Formula; Space group; Case; Method; Remark; Result
Co6SiGe2; P-62m; Al at the Ge position (AlGe), sublattice concentration 1/6; HSE06; doubtful: the cells may be in different spin or electronic states, so their differences needn't come from the stated change; "DOS near EF (about ±0.4 eV) 0.119 states/eV per atom; degree of spin polarisation around EF 62.16 %; total magnetic moment per cell 25 μB; maximum spin magnetic moment on a single atom 1.694 μB"
L12 Pt3Ti; Pm-3m; -; r2SCAN+rVV10; -; DOS near EF (about ±0.4 eV) 0.667 states/eV per atom